First-principles data

- Y3P2Se [P-3m1]: r²SCAN plasma frequency ω_p 3.77 eV, square root of the mean-square Fermi velocity 7.80 ×10⁵ m/s, interconnect figure of merit ρλ 27.3 ×10⁻¹⁶ Ω m², ħω_p,min 2.58 eV, maximum plasma frequency 4.24 eV, best-axis ρλ 21.7 ×10⁻¹⁶ Ω m²
- Y3Mg3PtCuGa [P-6]: r²SCAN plasma frequency ω_p 3.56 eV, square root of the mean-square Fermi velocity 3.46 ×10⁵ m/s, interconnect figure of merit ρλ 15.6 ×10⁻¹⁶ Ω m², ħω_p,min 2.72 eV, maximum plasma frequency 4.83 eV, best-axis ρλ 8.84 ×10⁻¹⁶ Ω m²
- Zr2Cr4Zn3C3 (zirconium chromium zinc carbide) [C2/c]: r²SCAN plasma frequency ω_p 1.33 eV, square root of the mean-square Fermi velocity 1.42 ×10⁵ m/s, interconnect figure of merit ρλ 44.6 ×10⁻¹⁶ Ω m², ħω_p,min 1.27 eV, maximum plasma frequency 1.43 eV, best-axis ρλ 40.4 ×10⁻¹⁶ Ω m²
- Sr8Mg intermetallic [I4/mmm]: r²SCAN plasma frequency ω_p 2.01 eV, square root of the mean-square Fermi velocity 3.32 ×10⁵ m/s, interconnect figure of merit ρλ 43.8 ×10⁻¹⁶ Ω m², ħω_p,min 1.92 eV, maximum plasma frequency 2.18 eV, best-axis ρλ 41.5 ×10⁻¹⁶ Ω m²
- SrLa3Pt8 [R3m]: r²SCAN plasma frequency ω_p 3.43 eV, square root of the mean-square Fermi velocity 4.15 ×10⁵ m/s, interconnect figure of merit ρλ 18.1 ×10⁻¹⁶ Ω m², ħω_p,min 3.38 eV, maximum plasma frequency 3.52 eV, best-axis ρλ 17.2 ×10⁻¹⁶ Ω m²
- CaCu12 intermetallic [I4/mmm]: r²SCAN plasma frequency ω_p 5.70 eV, square root of the mean-square Fermi velocity 7.31 ×10⁵ m/s, interconnect figure of merit ρλ 11.9 ×10⁻¹⁶ Ω m², ħω_p,min 4.95 eV, maximum plasma frequency 6.05 eV, best-axis ρλ 11.0 ×10⁻¹⁶ Ω m²
- SrCa3Ir intermetallic [C2/m]: r²SCAN plasma frequency ω_p 2.63 eV, square root of the mean-square Fermi velocity 4.23 ×10⁵ m/s, interconnect figure of merit ρλ 31.0 ×10⁻¹⁶ Ω m², ħω_p,min 2.44 eV, maximum plasma frequency 2.95 eV, best-axis ρλ 24.6 ×10⁻¹⁶ Ω m²
- Ba2LaTe3 (barium lanthanum telluride) [P-3m1]: r2SCAN+rVV10 plasma frequency ω_p 2.50 eV, square root of the mean-square Fermi velocity 5.18 ×10⁵ m/s, interconnect figure of merit ρλ 41.4 ×10⁻¹⁶ Ω m², ħω_p,min 1.38 eV, maximum plasma frequency 2.90 eV, best-axis ρλ 30.9 ×10⁻¹⁶ Ω m²
- Mg5Zn2Sn intermetallic [I4/mcm]: r²SCAN plasma frequency ω_p 5.14 eV, square root of the mean-square Fermi velocity 7.58 ×10⁵ m/s, interconnect figure of merit ρλ 15.4 ×10⁻¹⁶ Ω m², ħω_p,min 5.01 eV, maximum plasma frequency 5.38 eV, best-axis ρλ 14.5 ×10⁻¹⁶ Ω m²
- Mo2GeC [P63/mmc]: r²SCAN plasma frequency ω_p 5.23 eV, square root of the mean-square Fermi velocity 5.20 ×10⁵ m/s, interconnect figure of merit ρλ 9.82 ×10⁻¹⁶ Ω m², ħω_p,min 5.12 eV, maximum plasma frequency 5.29 eV, best-axis ρλ 9.20 ×10⁻¹⁶ Ω m²
- Ti5MoPd4 intermetallic [P4/mmm]: r²SCAN plasma frequency ω_p 3.64 eV, square root of the mean-square Fermi velocity 2.99 ×10⁵ m/s, interconnect figure of merit ρλ 12.0 ×10⁻¹⁶ Ω m², ħω_p,min 2.86 eV, maximum plasma frequency 3.98 eV, best-axis ρλ 10.2 ×10⁻¹⁶ Ω m²
- VCoNi6 intermetallic [Amm2]: r²SCAN plasma frequency ω_p 3.28 eV, square root of the mean-square Fermi velocity 2.28 ×10⁵ m/s, interconnect figure of merit ρλ 12.9 ×10⁻¹⁶ Ω m², ħω_p,min 3.24 eV, maximum plasma frequency 3.30 eV, best-axis ρλ 12.5 ×10⁻¹⁶ Ω m²
- Sc7Zr3 intermetallic [C2/m]: r²SCAN plasma frequency ω_p 1.91 eV, square root of the mean-square Fermi velocity 1.73 ×10⁵ m/s, interconnect figure of merit ρλ 26.2 ×10⁻¹⁶ Ω m², ħω_p,min 1.52 eV, maximum plasma frequency 2.16 eV, best-axis ρλ 20.1 ×10⁻¹⁶ Ω m²
- Ru4PdAl5 intermetallic [P4/mmm]: r²SCAN plasma frequency ω_p 5.90 eV, square root of the mean-square Fermi velocity 5.30 ×10⁵ m/s, interconnect figure of merit ρλ 9.09 ×10⁻¹⁶ Ω m², ħω_p,min 4.42 eV, maximum plasma frequency 6.51 eV, best-axis ρλ 7.16 ×10⁻¹⁶ Ω m²
- Ti8C4Bi [C2/m]: r²SCAN plasma frequency ω_p 2.57 eV, square root of the mean-square Fermi velocity 2.67 ×10⁵ m/s, interconnect figure of merit ρλ 21.7 ×10⁻¹⁶ Ω m², ħω_p,min 1.78 eV, maximum plasma frequency 3.48 eV, best-axis ρλ 13.2 ×10⁻¹⁶ Ω m²
- Y3Sc intermetallic [Pmmn]: r²SCAN plasma frequency ω_p 2.61 eV, square root of the mean-square Fermi velocity 3.07 ×10⁵ m/s, interconnect figure of merit ρλ 23.5 ×10⁻¹⁶ Ω m², ħω_p,min 2.18 eV, maximum plasma frequency 3.30 eV, best-axis ρλ 15.4 ×10⁻¹⁶ Ω m²
- Ca2Zn2I (calcium zinc iodide) [P63/mmc]: r2SCAN+rVV10 plasma frequency ω_p 3.62 eV, square root of the mean-square Fermi velocity 5.50 ×10⁵ m/s, interconnect figure of merit ρλ 23.5 ×10⁻¹⁶ Ω m², ħω_p,min 0.72 eV, maximum plasma frequency 4.41 eV, best-axis ρλ 16.2 ×10⁻¹⁶ Ω m²
- CuMg7O8 (copper magnesium oxide) [P4/mmm]: r²SCAN plasma frequency ω_p 1.72 eV, square root of the mean-square Fermi velocity 4.04 ×10⁵ m/s, interconnect figure of merit ρλ 68.7 ×10⁻¹⁶ Ω m², ħω_p,min 0.19 eV, maximum plasma frequency 2.11 eV, best-axis ρλ 46.0 ×10⁻¹⁶ Ω m²
- Ca2Ir2Si2B [C2/m]: r²SCAN plasma frequency ω_p 3.21 eV, square root of the mean-square Fermi velocity 5.75 ×10⁵ m/s, interconnect figure of merit ρλ 29.4 ×10⁻¹⁶ Ω m², ħω_p,min 1.98 eV, maximum plasma frequency 3.83 eV, best-axis ρλ 22.5 ×10⁻¹⁶ Ω m²
- In6Sn5 intermetallic [C2/m]: r²SCAN plasma frequency ω_p 6.00 eV, square root of the mean-square Fermi velocity 9.04 ×10⁵ m/s, interconnect figure of merit ρλ 13.4 ×10⁻¹⁶ Ω m², ħω_p,min 5.21 eV, maximum plasma frequency 6.44 eV, best-axis ρλ 12.1 ×10⁻¹⁶ Ω m²
- Sc3Al [P63/mmc]: r²SCAN plasma frequency ω_p 2.51 eV, square root of the mean-square Fermi velocity 2.44 ×10⁵ m/s, interconnect figure of merit ρλ 20.2 ×10⁻¹⁶ Ω m², ħω_p,min 2.28 eV, maximum plasma frequency 2.62 eV, best-axis ρλ 18.5 ×10⁻¹⁶ Ω m²
- Ti12Al3Sn intermetallic [Pmmm]: r²SCAN plasma frequency ω_p 2.83 eV, square root of the mean-square Fermi velocity 2.20 ×10⁵ m/s, interconnect figure of merit ρλ 15.4 ×10⁻¹⁶ Ω m², ħω_p,min 2.64 eV, maximum plasma frequency 2.92 eV, best-axis ρλ 14.5 ×10⁻¹⁶ Ω m²
- Sr2Au6Si3 (strontium gold silicide) [P-62m]: r²SCAN plasma frequency ω_p 4.13 eV, square root of the mean-square Fermi velocity 5.46 ×10⁵ m/s, interconnect figure of merit ρλ 18.0 ×10⁻¹⁶ Ω m², ħω_p,min 3.53 eV, maximum plasma frequency 5.13 eV, best-axis ρλ 12.0 ×10⁻¹⁶ Ω m²
- Sc2AuS (scandium gold sulfide) [Cmcm]: r²SCAN plasma frequency ω_p 3.60 eV, square root of the mean-square Fermi velocity 4.32 ×10⁵ m/s, interconnect figure of merit ρλ 17.5 ×10⁻¹⁶ Ω m², ħω_p,min 1.85 eV, maximum plasma frequency 4.52 eV, best-axis ρλ 11.3 ×10⁻¹⁶ Ω m²
- Sc2CrRu3 [P63/mmc]: r²SCAN plasma frequency ω_p 2.94 eV, square root of the mean-square Fermi velocity 2.48 ×10⁵ m/s, interconnect figure of merit ρλ 15.3 ×10⁻¹⁶ Ω m², ħω_p,min 2.59 eV, maximum plasma frequency 3.11 eV, best-axis ρλ 14.5 ×10⁻¹⁶ Ω m²
- YNiZnGa2 intermetallic [I-4m2]: r²SCAN plasma frequency ω_p 5.44 eV, square root of the mean-square Fermi velocity 5.78 ×10⁵ m/s, interconnect figure of merit ρλ 10.5 ×10⁻¹⁶ Ω m², ħω_p,min 5.31 eV, maximum plasma frequency 5.70 eV, best-axis ρλ 9.94 ×10⁻¹⁶ Ω m²
- V5Mo intermetallic [Cmmm]: r²SCAN plasma frequency ω_p 5.41 eV, square root of the mean-square Fermi velocity 3.42 ×10⁵ m/s, interconnect figure of merit ρλ 6.25 ×10⁻¹⁶ Ω m², ħω_p,min 4.44 eV, maximum plasma frequency 6.36 eV, best-axis ρλ 4.56 ×10⁻¹⁶ Ω m²
- Ta3V [Cmcm]: r²SCAN plasma frequency ω_p 3.86 eV, square root of the mean-square Fermi velocity 3.09 ×10⁵ m/s, interconnect figure of merit ρλ 11.4 ×10⁻¹⁶ Ω m², ħω_p,min 3.73 eV, maximum plasma frequency 4.07 eV, best-axis ρλ 10.5 ×10⁻¹⁶ Ω m²
- LaPtPO [P4/nmm]: r²SCAN plasma frequency ω_p 4.38 eV, square root of the mean-square Fermi velocity 6.48 ×10⁵ m/s, interconnect figure of merit ρλ 16.7 ×10⁻¹⁶ Ω m², ħω_p,min 0.49 eV, maximum plasma frequency 5.35 eV, best-axis ρλ 11.2 ×10⁻¹⁶ Ω m²
- Au3Al2 intermetallic [Pnma]: r²SCAN plasma frequency ω_p 4.52 eV, square root of the mean-square Fermi velocity 8.02 ×10⁵ m/s, interconnect figure of merit ρλ 20.5 ×10⁻¹⁶ Ω m², ħω_p,min 4.25 eV, maximum plasma frequency 4.75 eV, best-axis ρλ 19.1 ×10⁻¹⁶ Ω m²
- Rb3KZn2F9 [P-3m1]: r²SCAN plasma frequency ω_p 0.64 eV, square root of the mean-square Fermi velocity 0.96 ×10⁵ m/s, interconnect figure of merit ρλ 128 ×10⁻¹⁶ Ω m², ħω_p,min 0.46 eV, maximum plasma frequency 0.71 eV, best-axis ρλ 110 ×10⁻¹⁶ Ω m²
- Y2Co2Zn intermetallic [Immm]: r²SCAN plasma frequency ω_p 3.68 eV, square root of the mean-square Fermi velocity 4.12 ×10⁵ m/s, interconnect figure of merit ρλ 16.2 ×10⁻¹⁶ Ω m², ħω_p,min 3.11 eV, maximum plasma frequency 4.19 eV, best-axis ρλ 13.2 ×10⁻¹⁶ Ω m²